Simulation summary

When CmSbSe [P4/nmm] is calculated with r2SCAN+rVV10, the total magnetic moment is 0.00 μB per formula unit.
When FrCuCmS₃ [Cmcm] is calculated with r2SCAN+rVV10, the total magnetic moment is 6 μB per formula unit, the saturation magnetization is 0.43 T and the spin polarisation P(EF) is 100 %.
We ran r²SCAN on RbCmO₂ [R3̄m] and found that its total magnetic moment is 0.00 μB per formula unit.
We ran r2SCAN+U+rVV10 on CoCm7Cl12 [R-3] and found that its total magnetic moment is 0.00 μB per formula unit.
We ran r²SCAN on Pt₂Cm₅O₁₂ [C2/m] and found that its total magnetic moment is 0.00 μB per formula unit.
When Cm₂SeCl₄ [C2/c] is calculated with r2SCAN+rVV10, the total magnetic moment is 0.00 μB per formula unit.
We ran r²SCAN on Ra₂BiCmO₆ [C2/m] and found that its total magnetic moment is 0.00 μB per formula unit.
We ran r2SCAN+U on YCr₄Cm₃O₁₂ [Pm] and found that its total magnetic moment is 7 μB per formula unit and its saturation magnetization is 0.36 T.
We ran r2SCAN+U on YCo2CmO6 [Pmc21] and found that its total magnetic moment is 0.00 μB per formula unit.
When NaCm(SeO₄)₂ [P1̄] is calculated with r²SCAN, the total magnetic moment is 0.00 μB per formula unit.
When Y₃Fe₄CmO₁₂ [Pm] is calculated with r2SCAN+U, the total magnetic moment is 7 μB per formula unit and the saturation magnetization is 0.36 T.
We ran r2SCAN+U on CmV(PO₄)₂ [C2] and found that its total magnetic moment is 0.00 μB per formula unit.
When Ba4Mn3CmO12 [C2/m] is calculated with r2SCAN+U, the total magnetic moment is 0.00 μB per formula unit.
When CoCmO₃ [R3̄c] is calculated with r2SCAN+U, the total magnetic moment is 0.00 μB per formula unit.
When ZnCm₂Po₂O₆(SO₄)₂ [P1̄] is calculated with r²SCAN, the total magnetic moment is 0.00 μB per formula unit.
We ran r²SCAN on KCm₂F₈ [C2/m] and found that its total magnetic moment is 13 μB per formula unit, its saturation magnetization is 0.92 T and its spin polarisation P(EF) is 100 %.
We ran r2SCAN+rVV10 on Tl₅CmS₄ [C2/m] and found that its total magnetic moment is 0.00 μB per formula unit.
We ran r²SCAN on NaCm2F9 [Cc] and found that its total magnetic moment is 12 μB per formula unit and its saturation magnetization is 0.86 T.
We ran r2SCAN+U on NaMnCm₃Ti₃O₁₂ [P1] and found that its total magnetic moment is 0.00 μB per formula unit.
When LiCm(CN₂)₂ [P2₁/m] is calculated with r²SCAN, the total magnetic moment is 0.00 μB per formula unit.
When PuCm₆O₁₂ [R3̄] is calculated with r2SCAN+U, the total magnetic moment is 44 μB per formula unit, the saturation magnetization is 1.78 T and the spin polarisation P(EF) is 100 %.
We ran r2SCAN+rVV10 on LiTl₂CmCl₆ [P1̄] and found that its total magnetic moment is 0.00 μB per formula unit.
We ran r2SCAN+rVV10 on FrCmSe2 [R-3m] and found that its total magnetic moment is 0.00 μB per formula unit.
When BiCm₃O₇ [Cmcm] is calculated with r²SCAN, the total magnetic moment is 0.00 μB per formula unit.
When Rb₂LiCmI₆ [Fm3̄m] is calculated with r2SCAN+rVV10, the total magnetic moment is 0.00 μB per formula unit.
When Cm₂CF₂ [P3̄m1] is calculated with r²SCAN, the total magnetic moment is 0.00 μB per formula unit.
When Ba₂CmIrO₆ [Fm3̄m] is calculated with r²SCAN, the total magnetic moment is 5 μB per formula unit, the saturation magnetization is 0.39 T and the spin polarisation P(EF) is 100 %.
We ran r²SCAN on BaCmF₅ [C2/c] and found that its total magnetic moment is 0.00 μB per formula unit.
We ran r²SCAN on Y3Cu2CmO8 [P4mm] and found that its total magnetic moment is 0.00 μB per formula unit.
When CmNi₂Pt₃ [P6/mmm] is calculated with r²SCAN, the total magnetic moment is 6.94 μB per formula unit, the saturation magnetization is 0.82 T and the spin polarisation P(EF) is 6 %.
When Cm₂TeS₂ [P3̄m1] is calculated with r2SCAN+rVV10, the total magnetic moment is 0.00 μB per formula unit.
We ran r²SCAN on CmZrO₄ [R3̄m] and found that its total magnetic moment is 0.00 μB per formula unit.